Calculated properties

| Crystal | Symmetry | System | Theory | Surface formation energy [J/m²] |
|---|---|---|---|---|
| Ca-Au-Bi compound CaAuBi2 | P4/nmm | (100) slab, t_film = 11.7 Å | DFT-r2SCAN | 0.5 |